| compound | symmetry | method | formation energy [eV per atom] |
|---|---|---|---|
| BaRu3Cu2 | P6/mmm | PBEsol | 0.42 |
| HfSiC2 | P63mc | LDA | -0.01 |